Computed values

1. YGe2TaO8 (space group I-4m2): mTASK hole mass (harmonic mean over directions) 0.971 m_e
2. cesium potassium bromide (Cs2KBr3) (space group P-3m1): MS0 hole mass (harmonic mean over directions) 1.881 m_e